[ωB97M-V//PBE0-D3(BJ)] gas-phase reaction Co(MeCp)2 + HF → Co(MeCp)F + MeCpH (remark: not checked against measurements; unsure, as CCSD(T) disagrees; a ground state's spin is unsure; the products need a change of spin; the barrier from the reactants' complex may be much higher): activation enthalpy at 298 K (one step, from separated reactants) = 78.7 kJ/mol, Gibbs energy of activation at 298 K and 1 bar (one step, from separated reactants) = 117 kJ/mol, Gibbs energy of activation at 500 K and 1 bar (one step, from separated reactants) = 146 kJ/mol, Gibbs energy of activation at 700 K and 1 bar (one step, from separated reactants) = 175 kJ/mol
[r²SCAN ΔSCF on HSE06 geometries] Al2O3 on As-terminated GaAs(001), As atom (bonded to 1 Al at 2.41 Å, 2 Ga at 2.51 to 2.53 Å and 1 As at 2.53 Å; 1.1 Å into the GaAs from the interface) in a stack (remark: atoms' shifts narrowly missed their lab check; one small model of the interface): core-level As 3d binding-energy shift (relative to the mean line inside the GaAs) = 0.45 eV
[r²SCAN molecular dynamics] rearranged amorphous Si3N4 with F and NH, one impact of a neutral 25 eV Ar atom, incident along the normal, aimed at a point 0.1 Å from the middle of the widest gap between the top atoms, on a line that passes 0.24 Å from H 1.7 Å below the top and 0.37 Å from N 2.5 Å below the top, slab at 0 K, depths below the host's highest atom, negative above it (remark: the total energy wasn't well conserved; one trajectory, not a mean; a learned potential made the glass): kinetic energy of the slab (at 1.2 fs) = 0.00 eV, kinetic energy of the slab (at 7.1 fs) = 0.00 eV, kinetic energy of the slab (at 13 fs) = 0.06 eV, kinetic energy of the slab (at 19.7 fs) = 2.29 eV, kinetic energy of the slab (at 24.3 fs) = 5.97 eV, kinetic energy of the slab (at 27.8 fs) = 10.01 eV
[HSE06//r²SCAN+rVV10] clean C(100)-(2×1) surface of diamond, with symmetric dimers, after uptake of 4.0 H atoms/nm², 1.01 nm² cell (remark: r2SCAN+rVV10 missed its lab check on level shifts; r2SCAN+rVV10's magnetism here may be an artefact): shift of the vacuum level from the unmodified surface (against the potential deep in the slab) = -0.77 eV
[optB88-vdW//r²SCAN+rVV10] W(110) (clean surface), reaction HCOOH → CHO2* + H* (by C-H scission), 1.13 nm² cell (remark: r2SCAN+rVV10 missed its lab check on barriers): activation barrier (from the adsorbed state) = 0.60 eV, transition-state energy (relative to the separated reactants) = -1.19 eV
[RPBE//r²SCAN+rVV10] (111) surface of aluminum carrying 3.6 I per nm² on the terrace, etch step *AlI + *I → AlI2(g) (the Al is an adatom, and takes I from the terrace), 1.10 nm² cell (remark: not checked against measurements; another form of the site takes a further ligand with no barrier; the saddle may be that of another motion): activation barrier = 0.04 eV
[rev-vdW-DF2] the reaction (CH3)3CNH2* + O* → CH3C(CH2)(CH3)NH2* + OH* on Ru(0001) (remark: not checked against measurements): reaction energy (each species adsorbed separately) = 0.42 eV
[LDA] wurtzite-type Al0.67Sc0.33N doped with magnesium on 2.08% of the cation sites and oxygen on 2.08% of the anion sites, stress-free, one quasi-random Al31Sc16MgN47O cell, uniform polarization reversal through the layered hexagonal structure (remark: the same calculation in r2SCAN+rVV10 missed its lab check; real films switch at far lower fields): intrinsic coercive field from the path's steepest slope (forward) = 7.7 MV/cm, intrinsic coercive field from the path's steepest slope (backward) = 7.5 MV/cm